Q: What does r²SCAN+SOC give for BSi2As [I-42d] (+1% biaxial strain in the (100) plane, other dimensions held)?
A: The energy relative to the unstrained cell is 2.730 meV/atom and the mean in-plane stress, positive in tension is 2.640 GPa.

Task: estimate the MS1 result for hexagonal CrSi<sub>2</sub> (-3.6% uniaxial strain parallel to [0001]).
Answer: energy relative to the unstrained cell 20.62 meV/atom and uniaxial stress, positive in tension -16.22 GPa

Task: estimate the GGA-PBEsol result for ClNaO<sub>2</sub> [No. 15] (-0.5% uniaxial strain parallel to [001]).
Answer: energy relative to the unstrained cell 0.057 meV/atom and uniaxial stress, positive in tension -0.235 GPa

Task: estimate the PET-OMat-S (machine-learned potential) result for SrAg2S2 [I41/amd] (-1% uniaxial strain along [110]).
Answer: energy relative to the unstrained cell 0.222 meV/atom and uniaxial stress, positive in tension -0.302 GPa

Task: estimate the PET-OMAD-S (machine-learned potential) result for MgCdPt2In2 [P-4m2] (+2% biaxial strain in the (001) plane, other dimensions held).
Answer: energy relative to the unstrained cell 9.746 meV/atom and mean in-plane stress, positive in tension 3.557 GPa

Q: What does GGA-PBEsol give for Pb<sub>5</sub>SrTe<sub>6</sub> [No. 12] ((010) biaxial strain, ε = +1.5%)?
A: The energy relative to the unstrained cell is 3.715 meV/atom and the mean in-plane stress, positive in tension is 1.140 GPa.

Task: estimate the LDA result for Pb<sub>3</sub>S<sub>2</sub>Se [No. 15] ((001) biaxial strain, ε = -2.4%).
Answer: energy relative to the unstrained cell 6.629 meV/atom and mean in-plane stress, positive in tension -1.824 GPa

Q: What does r²SCAN give for Sr2CdAsSb [Cmc21] (+0.5% biaxial strain in the (010) plane)?
A: The energy relative to the unstrained cell is 0.401 meV/atom and the mean in-plane stress, positive in tension is 0.405 GPa.

Task: estimate the GGA-PBEsol result for CdHg<sub>4</sub>SeTe<sub>4</sub> [No. 160] (applied [11-20]–[0001] shear of +3.6%).
Answer: energy relative to the unstrained cell 1.571 meV/atom and shear stress 0.423 GPa

Q: What does GGA-PBEsol give for Mg<sub>2</sub>O<sub>5</sub>Zn<sub>3</sub> [No. 139] ((001) biaxial strain, ε = +1%)?
A: The energy relative to the unstrained cell is 1.441 meV/atom and the mean in-plane stress, positive in tension is 2.562 GPa.

Q: What does rev-vdW-DF2 give for fluorite CdF<sub>2</sub> (-2.25% uniaxial strain parallel to [111])?
A: The energy relative to the unstrained cell is 1.595 meV/atom and the uniaxial stress, positive in tension is -1.390 GPa.

Q: What does r²SCAN+rVV10 give for BrClLuScTe<sub>2</sub> [No. 25] ((001) biaxial strain, ε = +1.5%)?
A: The energy relative to the unstrained cell is 4.544 meV/atom and the mean in-plane stress, positive in tension is 1.467 GPa.

Task: estimate the r²SCAN result for GaIn<sub>3</sub>S<sub>3</sub>Se [No. 6] ((001) biaxial strain, ε = -2%).
Answer: energy relative to the unstrained cell 3.597 meV/atom and mean in-plane stress, positive in tension -1.215 GPa

Task: estimate the r²SCANh result for AuBiCa<sub>2</sub> [No. 225] ((001) biaxial strain, ε = -0.75%).
Answer: energy relative to the unstrained cell 1.094 meV/atom and mean in-plane stress, positive in tension -0.866 GPa

Q: What does GGA-PBEsol give for chalcopyrite ZnSnN2 [I-42d] (-1% biaxial strain in the (001) plane)?
A: The energy relative to the unstrained cell is 1.409 meV/atom and the mean in-plane stress, positive in tension is -1.704 GPa.

Q: What does r²SCAN+D3(BJ) give for InS [No. 166] ((0001) biaxial strain, ε = -2%)?
A: The energy relative to the unstrained cell is 7.019 meV/atom and the mean in-plane stress, positive in tension is -2.139 GPa.